Calculations on a freestanding 1.95-nm-thick (100)-oriented thin film of titanium monosilicide in Pnma ([010] transport at 300 K, 24 atomic layers, two Ti-terminated surfaces with an as-cut outer Ti–Si interlayer distance of 0.86 Å) with r2SCAN (remark: not checked against measurements; very sensitive to the Fermi level) yield a ballistic conductance per width (Fermi level shifted by -0.2 eV) of 8.47 G₀/nm, a ballistic conductance per width (Fermi level shifted by -0.1 eV) of 6.76 G₀/nm, a ballistic conductance per width (Fermi level shifted by +0.1 eV) of 5.97 G₀/nm and a ballistic conductance per width (Fermi level shifted by +0.2 eV) of 5.41 G₀/nm.